Computed values

As on Al's site in alpha-AlF3 [R-3c] was studied in r2SCAN with HSE06 band edges (remark: an unsure finite-size correction), where its E_ZPL (electron capture, initial charge +2) equals 6.75 eV, its Franck–Condon shift for electron capture at charge +2 equals 3.07 eV, its mean phonon energy of the q → q − 1 electron-capture transition with q = +2 equals 85 meV, its lower bound on the electron–phonon coupling strength (Huang–Rhys S) for electron capture at defect charge +2 equals 36.2, its classical barrier height Eb for radiationless electron capture at defect charge +2 equals 1.10 eV and its full width at half maximum of the emission band at room temperature for electron capture at charge +2 equals 1.25 eV.
Within DFT-r2SCAN, an Oᵢ center in alpha-trisilicon tetranitride [P31c] is found to have a Q_Bader(O), q = +1 of -0.39 e, a Q_Bader(O), q = 0 of -0.73 e and a Q_Bader(O), q = -2 of -1.65 e.
Y at an Ru lattice site, (0001)⟨11-20⟩ edge dislocation, in elemental ruthenium [P6₃/mmc] (Burgers vector 1/3⟨11-20⟩, line along ⟨1-100⟩, glide plane (0001), one defect per 9.3 Å of line) was studied in r2SCAN on PBEsol geometries (remark: this method missed its lab check in other metals), where its segregation energy to the dislocation, sign chosen so that positive means attraction equals 3.26 eV.
the reaction HBr* → Br* + H* on N-terminated ε-TaN(10-11) was studied in harmonic transition-state theory on r2SCAN+rVV10//rev-vdW-DF2 (remark: the same calculation in rev-vdW-DF2 missed its lab check on barriers; the saddle is mainly another motion than the bond's breaking), where its decadic logarithm of the forward rate coefficient in s⁻¹ at 200 °C equals 11.8, its decadic logarithm of the forward rate coefficient in s⁻¹ at 300 °C equals 12.0, its decadic logarithm of the forward rate coefficient in s⁻¹ at 400 °C equals 12.1, its 300 °C reverse rate constant per site at unit coverages, log10(k/s⁻¹) equals -12.9 and its log10 of the fraction of gas-phase collisions with the surface that lead to reaction at 300 °C equals 0.0.
An In atom (bonded to 6 O at 2.08 to 2.38 Å) in amorphous In-Ga-Zn oxide (In:Ga:Zn = 2:1:1) (defect-free, quenched sample 1) was studied in LAK on r2SCAN geometries (remark: such values missed their lab check, which had only other elements; a learned potential made the glass), where its QCC C_Q for In-115 equals 204 MHz.
Within HSE06 (partly with r2SCAN force constants) + T-matrix and Boltzmann transport, N on C's site in 3C-SiC [F-43m] (charge +1, no free-carrier scattering, 1e20 defects/cm³) (remark: the same calculation in r2SCAN missed its lab check on dopants that give free carriers; the change in the bonds probably reaches beyond the atoms calculated) is found to have an average phonon-defect relaxation rate 1/τ at 2 THz, mass mismatch only of 0.00033 ns⁻¹, an average phonon-defect relaxation rate 1/τ at 3 THz, mass mismatch only of 0.0017 ns⁻¹, an average phonon-defect relaxation rate 1/τ at 4 THz, mass mismatch only of 0.0058 ns⁻¹, an average phonon-defect relaxation rate 1/τ at 6 THz, mass mismatch only of 0.035 ns⁻¹, an average phonon-defect relaxation rate 1/τ at 8 THz, mass mismatch only of 0.16 ns⁻¹ and an average phonon-defect relaxation rate 1/τ at 12 THz, mass mismatch only of 0.23 ns⁻¹.
Within r2SCAN+rVV10, the etch step (*Si)2SiF2 + F(g) → (*Si)SiF3 + *Si• (F• breaking the Si-Si back bond; once the site has reacted with 1 F2) on Si(100)-(2×1) passivated with one F per dimer atom (two per dimer) (1.18 nm² cell) (remark: this method missed its lab check on barriers; no saddle was found; semilocal DFT tends to lower or remove radicals' barriers) is found to have an Ea from the initial state of the path of 0.00 eV.
Within optB88-vdW//r2SCAN+rVV10, the reaction [C5H9O2]* + Ru(EtCp)2 → EtCp* + [C5H9O2]Ru(EtCp) (Ru(EtCp)2 = bis(ethylcyclopentadienyl)ruthenium) at a full inhibitor layer of pivalic acid (bound by tBuCOOH + OH* → C5H9O2* + H2O; 2.8 per nm²) on amorphous SiO2 with 4.1 OH per nm² (1.45 nm² cell) (remark: not checked against measurements; from a constrained structure, not a true saddle; one patch of a glass that a learned potential made; the slab has a lower form) is found to have an ETS relative to the separated reactants of 3.52 eV and an activation energy Ea referenced to the adsorbed state of 4.46 eV.
SiMe3(OEt) adsorbed on amorphous Si2N2O with 1.7 NH2, 3.4 OH and 3.4 NH per nm² (coverage 0.85 per nm², intact) was studied in r2SCAN+rVV10 (remark: one small patch, and a learned potential made the glass; the surface is metastable, as it has a lower form), where its sum of the net atomic Bader charges over the adsorbate equals 0.02 e and its vacuum-level change caused by the adsorbate equals -0.52 eV.
Within r2SCAN on r2SCAN+rVV10 geometries, a C atom (in C3H9Si; bonded to 3 H and Si; one of 3 alike) of reacted SiMe3Cl (split into C3H9Si (on O) and Cl (on Zr)) on bare monoclinic ZrO2(-111) (coverage 0.75 per nm²) (remark: other products may be lower) is found to have a Bader effective charge of carbon in the ground state of -0.70 e, an atoms-in-molecules (AIM) charge on C with the core vacancy present and its charge counted of -1.39 e, a Bader electrons gained by the adsorbate upon core-hole creation (overestimates the charge transfer) of 0.09 and a range of initial-state C 1s core-level shifts among like atoms (max − min) of 0.36 eV.
Within rev-vdW-DF2, the reaction CH2CH* → CH2C* + H* on Si/Ti-terminated C54-TiSi2(131) (axes a < b < c) is found to have a C-H separation at the saddle point for the dissociating bond of 1.68 angstrom, a magnitude of the TS imaginary frequency with the slab atoms held fixed of 1048 cm-1, a net charge on the adsorbate at the saddle point (Bader partitioning) of -1.55 e and a zero-point energy contribution to the forward activation barrier of -0.14 eV.
Within r2SCAN + Landauer transport, the L12 Al₃Sc(111)/L12 Al₃Sc(111) interface with 8.1 × 10¹⁴ Si atoms/cm² (listed from the bottom up, close-packed rows parallel, the two leads twinned) (remark: this method missed its lab check on sharp joins of pure metals; an idealized interface) is found to have an ASR (area-specific resistance) of 0.981 fΩ m², a mean reflection coefficient for electrons of 34.6 % and a Landauer G/A of 0.3528 ×10¹⁵ S/m².
A Mg_Ge center in rhombohedral germanium(II) telluride was studied in DFT-HSE06 (remark: this method missed its lab check), where its single stable charge state of the dopant equals 0.00 e.
Within G0W0@r2SCAN + r2SCAN relaxation energies, Se on Ge's site in GeSi3 [P-4m2] (an ordered alloy) (remark: not converged with the cell's size; not checked against measurements) is found to have a (2+/+) charge transition level above the VBM of 0.42 eV.
Within DFT-HSE06, H interstitial near the Si(001) interface with Si₃N₄ (1.3 Å into the amorphous Si3N4 from interface 2, bonded to 1 N at charge +1, bonded to 1 Si at charge -1, Fermi level at the VBM of Si, against H2 molecules) (remark: one site in one model; its depth differs with its charge; not checked against measurements) is found to have a formation energy (q = -1) of 1.46 eV.
MoO2Cl2 adsorbed on a full inhibitor layer of butanethiol (bound by BuSH + OH* → C4H9S* + H2O; 5.2 per nm²), less one molecule per cell, on OH-terminated amorphous InGaZnO₄ (6.9 OH nm⁻²) (1.16 nm² cell) was studied in optB88-vdW//r2SCAN+rVV10 (remark: not checked against measurements; one patch of a glass that a learned potential made; the slab has a lower form), where its ΔE_ads for the molecularly adsorbed state (negative = stable) equals -0.65 eV.